Computed values

[PBE0-D3(BJ)/SMD//B3LYP-D4] reaction S(O)₂(OH)(OOH) + SiH(SiH₃)(OSiH₃)₂ → H₂SO₄ + SiH(OSiH₃)₃ in aqueous solution, pure water as a continuum only, non-dissociated solutes at 1 mol/L (remark: checked against only a few measurements): Gibbs energy of reaction at 25 °C = -547.7 kJ/mol
[ωB97M-V/C-PCM//B3LYP-D4] reaction in water with HF and Hf(OH)₃(OHfF₂(OH)) as reactants and HfF₃(OH) and Hf(OH)₄ as products, pure water as a continuum only, non-dissociated solutes at 1 mol/L (remark: checked against only a few measurements): Gibbs energy of reaction at 25 °C = -39.4 kJ/mol
[ωB97M-V/SMD//B3LYP-D4] reaction SiH₂(NH₂)₂ + H₂O → SiH(OH)(NH₂)₂ + H₂ in aqueous solution, pure water as a continuum only, non-dissociated solutes at 1 mol/L (remark: checked against only a few measurements): Gibbs energy of reaction at 25 °C = -88.8 kJ/mol, electronic energy of reaction = -77.5 kJ/mol
[ωB97M-V/SMD//B3LYP-D4] the aqueous reaction HF + GeF2(OH)(GeH3) → GeH4 + GeF3(OH), undissociated molecules at 1 mol/L in pure water, no explicit solvent (remark: checked against only a few measurements; the continuum hydrates HF too weakly): Gibbs energy of reaction at 25 °C = 10.1 kJ/mol, electronic energy of reaction = 17.6 kJ/mol